Simulation summary

DFT-PBEsol gives K2SCl6 in Fm-3m a formation energy per atom of -1.1 eV atom⁻¹. MACE-MPA-0 (machine-learned potential) predicts that wurtz-stannite Ag2HgGeS4 in Pmn21 has a formation energy per atom of -0.2 eV atom⁻¹.